Within DFT-HSE06, Mg4Pd3Cd (R-3m) is found to have a formation energy of -0.67 eV per atom. rhombohedral Ti$_2$Mo$_3$ (R$\bar{3}$m) was studied in DFT (LDA), where its formation energy equals -0.18 eV per atom. Within rSCAN, monoclinic Ni$_3$Cu$_2$Al (C2/m) (remark: doubtful: it includes the strain energy of another functional's geometry) is found to have a formation energy of -0.23 eV per atom. Within DFT (LDA), AgBiTe2 (R-3m) (started as R-3m) is found to have a formation energy of -0.12 eV per atom. Cs3AlF6 (I4/mmm) was studied in SevenNet-l3i5+D3(BJ) (machine-learned potential), where its formation energy equals -3.20 eV per atom. hexagonal CaAgSb (P$\bar{6}$m2) was studied in DFT-PBEsol, where its formation energy equals -0.67 eV per atom. trigonal Fe$_3$Pt$_2$Ni (P3m1) was studied in DFT (LDA) (remark: doubtful: it includes the strain energy of another functional's geometry), where its formation energy equals 0.08 eV per atom. Within DFT-r2SCAN, trigonal Al$_2$B$_2$P$_3$As (P3m1) is found to have a formation energy of -0.24 eV per atom. tetragonal GdCdAsO (P4/nmm) was studied in DFT-PBEsol, where its formation energy equals -1.77 eV per atom. Within DFT (LDA), tetragonal ordered Ge$_{0.5}$Sn$_{0.5}$S$_{0.5}$Te$_{0.5}$ (P4/mmm) is found to have a formation energy of -0.15 eV per atom. Within r2SCAN+rVV10, Sn2Re2STe7 (P3m1) is found to have a formation energy of 0.09 eV per atom. Within DFT-PBEsol, rhombohedral LaCuSTe (R$\bar{3}$m) is found to have a formation energy of -1.22 eV per atom. Within SCAN, cubic Mg$_3$SiO (Pm$\bar{3}$m) is found to have a formation energy of -1.15 eV per atom. orthorhombic Hf$_2$NbTl (Cmcm) was studied in DFT-PBEsol, where its formation energy equals -0.01 eV per atom. trigonal Ni$_2$SnBi (P3m1) was studied in SevenNet-l3i5 (machine-learned potential), where its formation energy equals -0.12 eV per atom. IrRh2Fe3Pt2 (Fmmm) was studied in DFT (LDA) (remark: doubtful: it includes the strain energy of another functional's geometry), where its formation energy equals -0.07 eV per atom. In experiments on SrO (Fm-3m), the formation enthalpy is -589.5 kJ/mol. Within optB88-vdW, zinc-blende SrO (F-43m) is found to have a formation energy of -3.00 eV per atom. orthorhombic Fr$_2$Bi$_3$ (Fmmm) was studied in DFT-PBEsol, where its formation energy equals -0.25 eV per atom. As measured, BaZrO3 (Pm-3m) has a formation enthalpy of -1769 kJ/mol, or -3.6669 eV/atom (cubic, 298 K). Within MACE-MPA-0 (machine-learned potential), cubic barium zirconate (input structure in space group P4/mbm) is found to have a formation energy of -3.38 eV per atom. trigonal ZnPbSeTe (P3m1) was studied in DFT-HSE06 (remark: doubtful: it includes the strain energy of another functional's geometry), where its formation energy equals -0.47 eV per atom. Within DFT (LDA), MgInAlTe4 (I-4) is found to have a formation energy of -0.50 eV per atom. Within MACE-MPA-0 (machine-learned potential), monoclinic MgHgPbSnTe$_4$ (P2/m) is found to have a formation energy of -0.38 eV per atom. tetragonal ordered Hf$_{0.5}$Ti$_{0.5}$PdGe$_2$ (P4mm) was studied in DFT-PBEsol, where its formation energy equals -0.57 eV per atom. Cs3TeO4F (I4/mcm) was studied in DFT-PBEsol, where its formation energy equals -1.74 eV per atom.